compound, symmetry, functional, shear modulus of elasticity [GPa], Young's modulus [GPa], Poisson coefficient, D_calc [g/cm³], bulk modulus [GPa], universal elastic anisotropy (AU)
Ta6C5, P3112, r2SCAN, 185, 456, 0.23, 14.4, 283, 0.15